| Formula | Symmetry | Case | Theory | Result | experiment |
|---|---|---|---|---|---|
| orthorhombic PdPb2CaO6 | Cmmm | - | r2SCAN | formation enthalpy -1.42 eV/atom | - |
| monoclinic MnGeTe2 | Pm | - | HSE06 | calculated bandgap energy 0.37 eV | - |
| orthorhombic GaCu4Sc | Cmmm | - | r2SCAN | average volume per atom 14.1 Å³ per atom | - |
| hexagonal NbKO2 | P6_3/mmc | - | r2SCAN+rVV10 | density 5.45 g/cm³; signed distance to the hull of all other phases (positive above) -22 meV per atom; cohesive energy 5.74 eV/atom | - |
| tetragonal Al3CaLiN4 | I4_1/a | - | r2SCAN | formation enthalpy -1.40 eV/atom | - |
| hexagonal Zn3YN3 | P6_3/mmc | - | r2SCAN | ion-clamped dielectric constant (r²SCAN) 7.42 | - |
| tetragonal ThSbAs | P4/nmm | - | r2SCAN+rVV10 | electric field gradient V_zz at the Sb site -35.47 10²¹ V/m²; field-gradient asymmetry (V_xx − V_yy)/V_zz at the Sb nucleus 0.00; ¹²¹Sb NQR frequency ν_2 (±3/2 ↔ ±5/2) 139.7 MHz | - |
| monoclinic Ti2HoNaO6 | P2_1/m | - | a symmetry test for piezoelectricity | abs(d_33) 0.0 pC/N; maximum thickness-extensional electromechanical coupling k_t² 0.0 %; maximum longitudinal piezoelectric strain coefficient 0.0 pC/N; largest e_33 over all crystal orientations 0.00 C/m2; maximum e31,f 0.00 C/m2; maximum longitudinal piezoelectric voltage coefficient 0 mV m/N | - |
| rhombohedral AlGaSb2 | R3m | temperature: 300, grain: 50 | Boltzmann equation in PET-MAD (on a structure that the potential relaxed and DFT didn't) | average lattice thermal conductivity at 300 K from the Boltzmann transport equation with a machine-learned potential 39.50 W/(m K); lattice thermal conductivity (LTC) along the highest-LTC direction, MLFF-based BTE, 300 K 40.10 W/(m K); smallest principal value of the MLIP-based BTE lattice thermal conductivity tensor at 300 K 38.4 W/(m K); κ_L,max/κ_L,min at 300 K (MLIP, BTE) 1.04; average lattice thermal conductivity without isotope scattering at 300 K from the Boltzmann transport equation with a machine-learned interatomic potential 40.20 W/(m K); average phonon linewidth as a percentage of frequency at 300 K from a BTE calculation with a machine learning potential (MLP) 0.5 % | - |
| LaIr3Ga2 | P6/mmm | - | PBEsol | ω_log 7.2 meV; intrinsic London penetration depth 57 nm; coherence length ξ of the defect-free superconductor 25 nm; superconducting gap variation over the Fermi surface 96 %; λ⟨ω²⟩ 136 meV²; J_d (clean limit) 123 MA/cm² | - |
| tetragonal VLuO4 | I4_1/a | temperature: 300 | Boltzmann equation in PET-MAD, on a structure that the potential relaxed and DFT didn't | average lattice thermal conductivity at 300 K from the Boltzmann transport equation with a machine-learned potential 5.44 W/(m K); lattice thermal conductivity (LTC) along the highest-LTC direction, MLFF-based BTE, 300 K 6.06 W/(m K); smallest principal value of the MLIP-based BTE lattice thermal conductivity tensor at 300 K 4.20 W/(m K); κ_L,max/κ_L,min at 300 K (MLIP, BTE) 1.44; average lattice thermal conductivity without isotope scattering at 300 K from the Boltzmann transport equation with a machine-learned interatomic potential 5.44 W/(m K); average phonon linewidth as a percentage of frequency at 300 K from a BTE calculation with a machine learning potential (MLP) 2.1 % | VLuO4 (zircon type, I41/amd): thermal conductivity 7.96 W/(m K) (along a) |
| orthorhombic Cs2TeSe2 | Cmc2_1 | - | r2SCAN+rVV10 | largest e_33 over all crystal orientations 0.46 C/m2; maximum longitudinal piezoelectric strain coefficient 17.3 pC/N; maximum longitudinal piezoelectric voltage coefficient 178.6 mV m/N; largest shear piezoelectric strain constant 25.9 pC/N; hydrostatic piezoelectric coefficient d_h 18.1 pC/N; maximum thickness-extensional electromechanical coupling k_t² 7.7 % | - |
| monoclinic UB2O6 | C2 | - | r2SCAN, of the electrons alone, at long wavelengths | birefringence Δn 0.190; refractive index n 1.789 | - |
| orthorhombic Mg2BaSe3 | Immm | - | HSE06 | calculated direct gap E_g^dir 2.78 eV | - |
| Rb4Au3H | Im-3m | - | r2SCAN+rVV10 | total magnetic moment per atom 0.00 μ_B/atom | - |
| Cs3Sn2Br9 | Pnma | - | HSE06 | calculated bandgap energy 0.84 eV | - |
| monoclinic Al2Be2S5 | C2 | - | HSE06 | calculated direct gap E_g^dir 4.21 eV | - |
| orthorhombic La2SiO4Se | Pbcm | - | HSE06 | formation enthalpy -3.21 eV/atom | - |
| monoclinic ZnSeO3 | P2_1/c | - | r2SCAN | total magnetic moment per atom 0.00 μ_B/atom | - |
| RaGaBO4 | I-4 | - | r2SCAN | average volume per atom 14.7 Å³ per atom | - |
| NaDyTi2O6 | Pmc21 | - | r2SCAN | density 5.68 g/cm³; signed distance to the hull of all other phases (positive above) -27 meV per atom | - |
| rhombohedral AlMg3N3 | R3m | - | r2SCAN | calculated bandgap energy 2.57 eV | - |
| SbIF2 | Amm2 | - | rev-vdW-DF2 | total magnetic moment per atom 0.00 μ_B/atom | - |
| orthorhombic BiInCs2H2 | Imm2 | - | r2SCAN | formation enthalpy -0.39 eV/atom | - |